Simulation summary

Task: estimate the LDA result for Pt$_{2}$SSe$_{2}$Te (No. 156).
Answer: average volume per atom 20.1 Å³ per atom

Q: What does LDA give for ordered GeS$_{0.6}$Se$_{1.4}$ (No. 156)?
A: The average volume per atom is 20.7 Å³ per atom.